According to GGA-PBEsol, the (001) surface of Sc2InN3 [Immm] (9.6 Å film) has an E_vac − E_CBM of 3.1 eV. At the vdW-DF-C09 level, a (11-20) film of LiGaTe2 (about 11 Å thick (on the ordered crystal's own axes), with Se for the outermost Te) shows an E_vac − E_VBM of 5.1 eV. According to GGA-PBEsol, the (11-20) facet of wurtzite GaP [P6_3mc, hexagonal] (3.8 Å film) has an average distance from each atom to its closest neighbor of 2.281 Å, a geometric slab thickness excluding atomic radii of 2.281 Å and a minimum nearest-neighbour distance of 2.281 Å. According to LDA, InGaS2 [R3m] has an electron band mass of 0.14 m₀.